DFT results

CuO3Tm (No. 161)
functional: r²SCAN
ΔH_f: -2.27 eV atom⁻¹

BeLiP (No. 129)
functional: r²SCAN
ΔH_f: -0.67 eV atom⁻¹

BaSrPt (Pnma), no spin
functional: r²SCAN
ΔH_f: -0.69 eV atom⁻¹

tetragonal BaCN2
functional: HSE06
ΔH_f: -0.80 eV atom⁻¹
observed: BaCN2 (phase not stated): formation enthalpy -63.6 kcal/mol (298 K)

Th3Pa2SiBi3 (P63/mcm)
functional: r2SCAN+rVV10
ΔH_f: -0.60 eV atom⁻¹

BaCaNCl (R3m)
functional: r2SCAN+rVV10
ΔH_f: -1.74 eV atom⁻¹

layered perovskite F4K2Mg
functional: r2SCAN+rVV10
ΔH_f: -3.44 eV atom⁻¹

GaI3Mg2Te2 (No. 156)
functional: r2SCAN+rVV10
ΔH_f: -0.93 eV atom⁻¹

F4GaHg (No. 2)
functional: r²SCAN
ΔH_f: -2.35 eV atom⁻¹

Na3BO3 (Imm2)
functional: PBEsol
ΔH_f: -1.97 eV atom⁻¹

AcSbTe (Cmce)
functional: rev-vdW-DF2
ΔH_f: -1.29 eV atom⁻¹

Rb2AlH5 (P4/mmm)
functional: r²SCAN
ΔH_f: -0.31 eV atom⁻¹

Br4InK (No. 40)
functional: r2SCAN+rVV10
ΔH_f: -1.33 eV atom⁻¹

LaNi2Si2 (No. 139)
functional: r²SCAN
ΔH_f: -0.78 eV atom⁻¹

BaPdTe2 (No. 63)
functional: optB86b-vdW
ΔH_f: -0.97 eV atom⁻¹

Ca2As (I4/mmm)
functional: r²SCAN
ΔH_f: -1.12 eV atom⁻¹

ordered Hf0.5Zr0.5Tc (No. 225)
functional: r²SCAN
ΔH_f: -0.45 eV atom⁻¹

KS2Ti (No. 194)
functional: r²SCAN
ΔH_f: -1.59 eV atom⁻¹

SnCl3 (C2)
functional: r²SCAN
ΔH_f: -1.12 eV atom⁻¹

CsI2Br (R3m)
functional: r²SCAN
ΔH_f: -1.02 eV atom⁻¹

Be4NaO7Ta (No. 216)
functional: r²SCAN
ΔH_f: -2.93 eV atom⁻¹

In2MgTe4 (No. 111)
functional: r2SCAN+rVV10
ΔH_f: -0.60 eV atom⁻¹

Cu3K2NaP2 (No. 166)
functional: r²SCAN
ΔH_f: -0.35 eV atom⁻¹

HgNa2O4Ti (No. 13)
functional: r²SCAN
ΔH_f: -2.08 eV atom⁻¹